PET-OMat-S (machine-learned potential) run on Co₇Ge₆Ti₄ (Im-3m, no. 229), Mn_Ti, 1 of 8 replaced finished: ΔE_sub = 1.45 eV